O5SiTi2 (I41/amd)
functional: r²SCAN
formation energy from the elements: -3.09 eV/atom

NaNbO3 (Pmc21)
functional: r²SCAN
formation energy from the elements: -2.74 eV/atom
experiment: NaNbO3 (rhombic, Pbcm): formation enthalpy -1325 kJ/mol (298 K)

Na7Ge3Se7 (P-1)
functional: r2SCAN+rVV10
formation energy from the elements: -0.95 eV/atom

CdHgSb2 (P212121)
functional: r2SCAN+rVV10
formation energy from the elements: -0.02 eV/atom

Sc4Si7 (Pmm2)
functional: PBEsol
formation energy from the elements: -0.65 eV/atom

BiNd2O2 (I4/mmm)
functional: PBEsol
formation energy from the elements: -2.61 eV/atom

Bi2Pd (I4/mcm)
functional: r2SCAN+rVV10
formation energy from the elements: -0.16 eV/atom

CaSiN2 (P212121)
functional: r²SCAN
formation energy from the elements: -1.43 eV/atom

LuN2Ti (P4/nmm)
functional: r2SCAN+rVV10
formation energy from the elements: -1.97 eV/atom

Ag4NiO6Pb (P312)
functional: r2SCAN+U
formation energy from the elements: -0.55 eV/atom

AsB2Hf2 (R-3m)
functional: vdW-DF3-opt2
formation energy from the elements: -0.84 eV/atom

STa (Pnma), ISPIN = 1
functional: vdW-DF3-opt2
formation energy from the elements: -0.83 eV/atom

B4GeNTi4 (P63/mmc)
functional: r²SCAN
formation energy from the elements: -1.14 eV/atom

Al2GeMgN4 (Cmc21)
functional: r²SCAN
formation energy from the elements: -1.15 eV/atom

Be5CN2 (I-4m2)
functional: HSE06
formation energy from the elements: -0.72 eV/atom

B2CoCrO6 (C2/c)
functional: r2SCAN+U
formation energy from the elements: -2.19 eV/atom

Zr2N (P-3m1)
functional: r²SCAN
formation energy from the elements: -1.34 eV/atom

Ga3Sb4V (P-43m)
functional: r2SCAN+rVV10
formation energy from the elements: -0.04 eV/atom

Re3TiW6 (R-3m)
functional: r²SCAN
formation energy from the elements: -0.12 eV/atom

GaMoTc2 (P42/mmc)
functional: r²SCAN
formation energy from the elements: -0.14 eV/atom

LuNaO8Si2Sr2 (P21/c)
functional: r²SCAN
formation energy from the elements: -3.25 eV/atom

F6MgMn2 (R3)
functional: r2SCAN+U
formation energy from the elements: -3.18 eV/atom

O12Si5Zn2 (P212121)
functional: r²SCAN
formation energy from the elements: -2.73 eV/atom

NZr (R-3m)
functional: r2SCAN+rVV10
formation energy from the elements: -1.99 eV/atom
experiment: NZr (Fm-3m): formation enthalpy -87 kcal/mol (298 K)

CsIn2Sb2 (Immm)
functional: r2SCAN+rVV10
formation energy from the elements: -0.40 eV/atom

Cu2H3Pd2 (Cmmm)
functional: PBEsol
formation energy from the elements: -0.08 eV/atom

Ni3O5Zn (Pbcm)
functional: r2SCAN+U
formation energy from the elements: -1.13 eV/atom

MgCd4Ge2Te4Se3 (P3m1)
functional: r2SCAN+rVV10
formation energy from the elements: -0.54 eV/atom

SbTeTl2 (P4/mmm)
functional: r²SCAN
formation energy from the elements: -0.03 eV/atom

CuMg3O4 (P4122)
functional: r2SCAN+U+rVV10
formation energy from the elements: -2.46 eV/atom

B6Mg4O12Te (I-43m)
functional: r²SCAN
formation energy from the elements: -2.59 eV/atom

LiNi4Be3 (Im-3m)
functional: r²SCAN
formation energy from the elements: -0.31 eV/atom